{"compound": "3C-SiC", "system": "W-for-Si substitution, charge state 0, 2 unpaired spins", "method": "hybrid DFT (HSE06)", "remark": "from a small supercell, whose images affect the defect strongly", "W-C bond length (4 nearest C atoms) [Å]": 2.02, "W–C bond-stretching stiffness for each of the 4 C atoms closest to W [eV/Å²]": 13.6}